Formula, Case, Functional, net Bader charge of the zirconium atom in the ground state [e], "Final-state Bader charge of Zr, including the core-hole charge [e]"
"hydroxylated monoclinic ZrO2(-111), with 4.5 bridging OH per nm²", "surface Zr atom (bonded to 6 O, and to C of the adsorbate; 1.6 Å below the adsorbate-free surface's top heavy atom) beside intact adsorbed CO, coverage 0.75 per nm²", r2SCAN on r2SCAN+rVV10 geometries, 2.62, 2.68